r2SCAN+rVV10 predicts that cubic Fr2I6TlY [Fm-3m] has a frequency of the uppermost I NQR line of 80.5 MHz.
DFT-r2SCAN gives Ag3GeO4 [P-43n] a frequency of the uppermost O NQR line of 0.994 MHz.
r2SCAN+rVV10 gives La2NiBeI [P-6m2] a frequency of the uppermost I NQR line of 62.0 MHz.
r2SCAN+U predicts that cubic Ba2NiO6Ru [Fm-3m] has a frequency of the uppermost O NQR line of 1.43 MHz.
r2SCAN+rVV10 gives cubic Cl6Cs2KTb [Fm-3m] a frequency of the uppermost Cl NQR line of 1.75 MHz.
r2SCAN+U predicts that cubic LaO12W4 [Im-3m] has a frequency of the uppermost O NQR line of 0.505 MHz.
r2SCAN+U predicts that cubic AmBa2CrO6 [Fm-3m] has a frequency of the uppermost O NQR line of 1.09 MHz.
DFT-r2SCAN predicts that cubic Ba2InO6Zr [Fm-3m] has a frequency of the uppermost O NQR line of 0.432 MHz.